First-principles data

formula	symmetry	case	theory	remark	result
HZO	Pmn21	-	r2SCAN meta-GGA	-	GH 104.1 GPa; polycrystalline Young's modulus (Hill) 274.0 GPa; ν (Hill average) 0.317; longitudinal wave speed cL in a polycrystal 6.461 km s⁻¹; polycrystalline transverse sound velocity 3.348 km s⁻¹
WMoIrAl	F-43m	-	MACE-MPA-0 (machine-learned potential)	-	GH 82.40 GPa; polycrystalline Young's modulus (Hill) 227.2 GPa; elastic tensor component C11 402.4 GPa; elastic tensor component C12 265.9 GPa; elastic tensor component C44 93.48 GPa; ν (Hill average) 0.378
In2Ga2TeSeS2	Cm	-	rVV10	-	GH 13.75 GPa; polycrystalline Young's modulus (Hill) 35.32 GPa; ω_max(Γ) of the simulation cell 297.1 1/cm; ΔE_mix vs. Cm Ga4TeSeS2 and Cm In4TeSeS2 8.498 meV/atom; ν (Hill average) 0.284
Ta3Ti2CN4	P3m1	-	SevenNet-l3i5 (machine-learned potential)	-	GH 152.2 GPa; polycrystalline Young's modulus (Hill) 386.7 GPa; elastic tensor component C11 485.4 GPa; elastic tensor component C12 186.1 GPa; elastic tensor component C13 121.7 GPa; elastic tensor component C33 706.5 GPa
LaYAuPd	F-43m	-	PET-OMat-S (machine-learned potential)	-	GH 4.98 GPa; polycrystalline Young's modulus (Hill) 14.62 GPa; elastic tensor component C11 103.9 GPa; elastic tensor component C12 61.26 GPa; elastic tensor component C44 0.64 GPa; ν (Hill average) 0.468
Ca2TaNbO7	Cm	-	SevenNet-0 (machine-learned potential)	-	GH 27.00 GPa; polycrystalline Young's modulus (Hill) 73.15 GPa; ω_max(Γ) of the simulation cell 855.1 1/cm; ΔE_mix vs. C2/m Ca2Nb2O7 and C2/m Ca2Ta2O7 0.087 meV/atom; ν (Hill average) 0.355; longitudinal wave speed cL in a polycrystal 5.322 km s⁻¹
MgLaAg2Hg2	P-3m1	-	PET-MAD-S 1.6 (machine-learned potential)	-	GH 13.88 GPa; polycrystalline Young's modulus (Hill) 38.84 GPa; elastic tensor component C11 104.2 GPa; elastic tensor component C12 67.30 GPa; elastic tensor component C13 42.21 GPa; elastic tensor component C33 80.35 GPa
Sc2Hf2O7	C2/m	-	MACE-MPA-0 (machine-learned potential)	doubtful: the cell is unstable against strain in DFT	GH 41.89 GPa; polycrystalline Young's modulus (Hill) 113.1 GPa; ν (Hill average) 0.349; longitudinal wave speed cL in a polycrystal 5.649 km s⁻¹; polycrystalline transverse sound velocity 2.717 km s⁻¹; θD from the mean sound velocity 369.8 K
CuHg2AlSe4	I-42m	-	PET-OMat-S (machine-learned potential)	-	GH 19.41 GPa; polycrystalline Young's modulus (Hill) 51.64 GPa; elastic tensor component C11 65.43 GPa; elastic tensor component C12 41.11 GPa; elastic tensor component C13 43.71 GPa; elastic tensor component C33 68.59 GPa
Ga2Al5As4Sb3	R3m	-	GGA-PBEsol	-	GH 33.63 GPa; polycrystalline Young's modulus (Hill) 85.33 GPa; elastic tensor component C11 110.7 GPa; elastic tensor component C12 40.01 GPa; elastic tensor component C13 32.40 GPa; elastic tensor component C33 122.5 GPa
LiYPdPb	F-43m	-	BEEF-vdW	-	GH 30.22 GPa; polycrystalline Young's modulus (Hill) 78.97 GPa; elastic tensor component C11 94.76 GPa; elastic tensor component C12 54.75 GPa; elastic tensor component C44 39.85 GPa; ν (Hill average) 0.307
BaSrGe2O6	Fm-3m	-	MACE-MPA-0 (machine-learned potential)	-	GH 111.4 GPa; polycrystalline Young's modulus (Hill) 271.9 GPa; ν (Hill average) 0.221; longitudinal wave speed cL in a polycrystal 6.953 km s⁻¹; polycrystalline transverse sound velocity 4.162 km s⁻¹; θD from the mean sound velocity 598.2 K
MgZnGeSe4	I-4	-	PET-MAD-S 1.6 (machine-learned potential)	-	GH 17.97 GPa; polycrystalline Young's modulus (Hill) 45.92 GPa; elastic tensor component C11 52.00 GPa; elastic tensor component C12 18.30 GPa; elastic tensor component C13 30.62 GPa; elastic tensor component C33 47.91 GPa
ZrNbN2	Pmma	-	SevenNet-0 (machine-learned potential)	-	GH 109.7 GPa; polycrystalline Young's modulus (Hill) 293.0 GPa; ν (Hill average) 0.335; longitudinal wave speed cL in a polycrystal 7.642 km s⁻¹; polycrystalline transverse sound velocity 3.807 km s⁻¹; θD from the mean sound velocity 561.3 K
EuGe2-type barium disilicide	-	at 1 GPa	PET-OMAD-S (machine-learned potential)	-	GH 35.11 GPa; polycrystalline Young's modulus (Hill) 87.19 GPa; elastic tensor component C11 112.1 GPa; elastic tensor component C12 38.48 GPa; elastic tensor component C13 37.47 GPa; elastic tensor component C33 68.95 GPa
AgLaPt	P4/nmm	-	MACE-MPA-0 (machine-learned potential)	-	GH 28.12 GPa; polycrystalline Young's modulus (Hill) 75.21 GPa; elastic tensor component C11 112.3 GPa; elastic tensor component C12 71.81 GPa; elastic tensor component C13 58.37 GPa; elastic tensor component C33 98.02 GPa